When rock-salt europium sulfide is calculated with r2SCAN+D4 (remark: the same as without the splitting, since it is a metal in r²SCAN+D4), the highest phonon at Γ with LO-TO splitting is 201 cm⁻¹. Experiment gives EuS (Fm-3m) a zone-centre LO phonon of 278 cm⁻¹ (cubic, 2 K, IR measurement).